DFT results

GGG (Gd3Ga5O12) by r²SCAN (on a learned potential's structures, which DFT didn't relax again where its forces were small, with any size correction from that potential's own relaxations) => Em (H_i, lowest-barrier path) 0.518 eV
LaIn7Ga24O48 (Cm) by B3LYP => calculated band-gap energy 3.59 eV
Sc3AsSe2 (Immm) by r²SCAN+rVV10 (remark: 91% if the elements aren't told apart) => relative area of the most exposed facet family in the Wulff construction 57 %
Ba2PrRuO6 (C2/m) by r²SCAN+rVV10 => conduction-band density of states effective mass 1.55 mₑ, valence-band DOS effective mass 4.74 mₑ, minimum CB to CB+1 separation ΔE_min around the CBM 0.45 eV, m*e along the lightest axis 0.59 mₑ, maximum directional electron effective mass 1.16 mₑ, energy of the lowest opposite-spin conduction state above the conduction band minimum 0.00 eV
zinc-blende LiF by r²SCAN's bands and phonons, by Fröhlich's formula => Fröhlich coupling constant α of the more strongly coupled carrier (r2SCAN phonons) 7.9
Ti4WC4N (R-3m) by r²SCAN => net magnetization 0.00 Bohr magnetons per atom
AlHf3N4 (Pm-3m), (110) surface plane by r²SCAN+rVV10 => γ_surf 1.40 J/m²
sigma-Ta11Al4, (001) surface plane by r²SCAN => E_vac − EF 3.95 eV
ordered Hg0.25Cd0.75Te (I-42m) by DD-r²SCANH with spin-orbit coupling => calculated band-gap energy 1.03 eV [observed: Hg0.25Cd0.75Te (alloy, F-43m): optical gap 1.15 eV (film, electrodeposited as x = 0.72, annealed at 300 C with Hg loss, optical absorption)]
chalcopyrite BeSiAs2 (I-42d) by r²SCAN+rVV10 => modulus of rigidity (G) 64 GPa, modulus of elasticity in tension 154 GPa
NaBaCa (P4/nmm) by r²SCAN+rVV10 => modulus of rigidity (G) 7 GPa, modulus of elasticity in tension 18 GPa
Au2GeTe2S (Cmc2_1) by HSE06+D3 => ρ_calc 8.11 g/cc, E_compound − E_competing phases 169 meV per atom